With GGA-PBEsol, we obtain for the band of the bend of H bonded to two Si (one mode per cell) at the reacting site after the step SiH2CH3* → SiH* + CH4(g) (at two bonded surface atoms (Si-SiH2CH3 and Si-H)) on otherwise H-saturated Si(110) surface (slab model with a cell area of 1.3 nm²) (remark: the product may have lower forms) a ν̃_harm of 682 cm⁻¹. Calculations on the band of the bend of NH bonded to Hf and N (mixed with the Hf-N stretch of NH bonded to Hf and N; the lower in wavenumber of 2 such; one mode per cell) at the reacting site after the step O-HfCl3* + N2H4 → O-HfCl2(NHNH2)* + HCl (earlier: HfCl4 binds at O-H and loses Cl as HCl) on hydroxylated (101) face of α-cristobalite SiO2 with 4.9 OH nm⁻² present as single silanols (slab model with a cell area of 1.6 nm²) with rev-vdW-DF2 (remark: such values missed their lab check in r2SCAN+rVV10; the product may have lower forms; less sure, as it couples to atoms that were held) yield a ν̃_harm of 476 cm⁻¹. Calculations on the band of the umbrella of CH3 bonded to Si (3 modes per cell) at the reacting site after the step O-H* + SiMe3(NMe2) → O-SiMe3* + HNMe2 on a-Al2O3 terminated by OH at an areal density of 7.2 nm⁻² (slab model with a cell area of 1.1 nm²) with rev-vdW-DF2 (remark: such values missed their lab check in r2SCAN+rVV10; one small patch, and a learned potential made the glass; the product may have lower forms) yield an intensity-weighted band center in the harmonic approximation of 1222 cm⁻¹. Calculations on the band of the bend of NH bonded to two Si (one mode per cell) at the reacting site after the step N-H* + SiMe3Cl → N-SiMe3* + HCl on β-Si3N4(0001) with surface densities of 6.0 nm⁻² for NH2 and 6.0 nm⁻² for NH (slab model with a cell area of 1.5 nm²) with GGA-PBEsol (remark: such values missed their lab check in r2SCAN+rVV10; the product may have lower forms) yield a ν̃_harm of 1240 cm⁻¹.